Computed values

## Sr2Ru3O8 [C2/m]
r²SCAN results
bulk modulus: 127 GPa

## Sn₄Sb₃ [R3̄m, rhombohedral]
r2SCAN+rVV10 results
bulk modulus: 48 GPa

## Zr₃PdPt₂In₃ [P6̄2m, hexagonal]
r²SCAN results
bulk modulus: 147 GPa

## K₂LiInAs₂ [Cmce, orthorhombic]
r2SCAN+rVV10 results
bulk modulus: 29 GPa

## TiTaNb₂ [F4̄3m, cubic]
r²SCAN results
bulk modulus: 154 GPa

## Nb₂MoTe₆ [C2/m, monoclinic]
r2SCAN+rVV10 results
bulk modulus: 38 GPa

## MnSnSe₄ [P2/m, monoclinic]
r2SCAN+rVV10 results
bulk modulus: 33 GPa

## Zr₂AlSi [P2₁/m, monoclinic]
r²SCAN results
bulk modulus: 128 GPa

## La₆Sb₄O₁₂Te₃ [Fd3̄m, cubic]
r²SCAN results
bulk modulus: 84 GPa

## La₂SnBi₆ [C2/m, monoclinic]
r2SCAN+rVV10 results
bulk modulus: 41 GPa

## Ba₅SrTe₆ [C2/m, monoclinic]
r2SCAN+rVV10 results
bulk modulus: 33 GPa

## Ba₄GeBr₃ [P2/c, monoclinic]
r2SCAN+rVV10 results
bulk modulus: 26 GPa